AuCuFe$_2$Bi$_2$ (P$\bar{4}$m2)
functional: AM05
remark: doubtful: it includes the strain energy of another functional's geometry
E$_{form}$: 0.34 eV/atom

CoNiGeSi (Pmc2$_1$)
functional: GGA-PBE
remark: doubtful: it includes the strain energy of another functional's geometry
E$_{form}$: -0.31 eV/atom

SnGe$_3$Si$_2$N$_8$ (Pm)
functional: PBE+D3(BJ)
E$_{form}$: -0.32 eV/atom

Hf2TiSe3Te3 (Cm), sheet, 1 layer
functional: MACE-MPA-0 (machine-learned potential)
remark: doubtful: it includes the strain energy of another functional's geometry
E$_{form}$: -1.04 eV/atom

GeSiO$_4$ (P321)
functional: DFT-LDA
remark: doubtful: it includes the strain energy of another functional's geometry
E$_{form}$: -2.39 eV/atom

TiAl$_2$GaO$_6$ (R3)
functional: MACE-MPA-0 (machine-learned potential)
E$_{form}$: -2.78 eV/atom

Zn$_3$CdSe$_2$S$_2$ (Pm)
functional: revPBE+D3
remark: doubtful: it includes the strain energy of another functional's geometry
E$_{form}$: -0.70 eV/atom

HfTiSe2Te2 (Pm), sheet, 1 layer
functional: rev-vdW-DF2
E$_{form}$: -0.92 eV/atom

PtSSe (P2$_1$/m), 2D slab, 1 layer
functional: optB88-vdW
E$_{form}$: -0.34 eV/atom

Bi$_5$Sb$_3$ (R3m)
functional: RPBE
E$_{form}$: 0.00 eV/atom

CsCl-type cobalt monosilicide
functional: PET-OMat-S (machine-learned potential)
E$_{form}$: -0.41 eV/atom
lab value: CoSi (P213): formation enthalpy = -100 kJ/mol (298 K)

W$_2$MoS$_6$ (Cm)
functional: PBE+D3(BJ)
E$_{form}$: -0.97 eV/atom

GST124 (R3m), 2D slab, 1 layer
functional: DFT-LDA
remark: doubtful: it includes the strain energy of another functional's geometry
E$_{form}$: -0.04 eV/atom

HgPSe3 (C2/c), sheet, 1 layer
functional: r2SCAN+rVV10
remark: doubtful: it includes the strain energy of another functional's geometry
E$_{form}$: -0.12 eV/atom

Li$_2$AuGa (F$\bar{4}$3m)
functional: optB88-vdW
remark: doubtful: it includes the strain energy of another functional's geometry
E$_{form}$: -0.54 eV/atom

RuAl2 (I4/mmm)
functional: r2SCAN+rVV10
remark: doubtful: it includes the strain energy of another functional's geometry
E$_{form}$: -0.75 eV/atom

Ir$_4$Ni$_2$Pd$_2$Ge$_3$Si$_5$ (Pm)
functional: GGA-PBE
remark: doubtful: it includes the strain energy of another functional's geometry
E$_{form}$: -0.51 eV/atom

Hf2ZrTiWN5 (Imm2)
functional: DFT-LDA
E$_{form}$: -2.02 eV/atom

CsLiBrCl (P4/nmm)
functional: revPBE+D3(BJ)
E$_{form}$: -2.01 eV/atom

Hf2N2O (Cm)
functional: GGA-PBEsol
E$_{form}$: -2.31 eV/atom

RbAlO2 (Pna21)
functional: GGA-PBE
E$_{form}$: -2.54 eV/atom

Fe$_3$Ni$_4$ (R$\bar{3}$m)
functional: GGA-PBEsol
E$_{form}$: 0.00 eV/atom

Hf$_3$TiO$_8$ (I$\bar{4}$2m)
functional: GGA-PBEsol
E$_{form}$: -3.52 eV/atom

Zn$_3$CdO$_4$ (P$\bar{4}$3m)
functional: r2SCAN meta-GGA
E$_{form}$: -1.49 eV/atom